DFT results

| Formula | Method | Remark | Dissociation energy at 0 K [eV] |
|---|---|---|---|
| the gas-phase dissociation La(CF3)2⁻ (rearranged) → La(CF3) + CF3⁻ | ωB97M-V//ωB97X-D3(BJ) | not checked against measurements; spin-contaminated | 4.53 |